Calculated properties

formula  space group  theory  remark  E_f [eV/atom]
Ti4WCo3  No. 123  r²SCAN  doubtful: a missing or small moment may come from starting with too little spin, or none  -0.20
Mg2CdZnSe4  No. 160  SevenNet-l3i5 (machine-learned potential)  -  -0.94
strontium digallide  No. 191  RPA@r2SCAN  -  -0.55
WV2S5Te  No. 8  rVV10  -  -0.81
KAgAlF6  C2  GGA-PBEsol  -  -2.56
Cu2CdSnS2Se2  No. 42  PET-MAD-S 1.6 (machine-learned potential)  -  -0.50
Lu2PdAl6  No. 164  HSE  doubtful: it includes the strain energy of another functional's geometry  -0.58
In5Al2Sb7  No. 119  SG4  doubtful: it includes the strain energy of another functional's geometry  -0.01